First-principles data

Crystal  Case  Functional  Remark  Thermodynamic transition level (+2/0) with respect to the valence band maximum of orthorhombic Hf₀.₅Zr₀.₅O₂ [eV]  Thermodynamic transition level (0/-1) with respect to the valence band maximum of orthorhombic Hf₀.₅Zr₀.₅O₂ [eV]  Thermodynamic transition level (-1/-2) with respect to the valence band maximum of orthorhombic Hf₀.₅Zr₀.₅O₂ [eV]
O vacancy near the interface of orthorhombic Hf₀.₅Zr₀.₅O₂(100) on amorphous SiO₂  d = 0.3 Å from interface 1, in the o-Hf₀.₅Zr₀.₅O₂ region  r²SCAN  one site in one model; the same calculation in HSE06 missed its lab check  3.04  4.18  4.27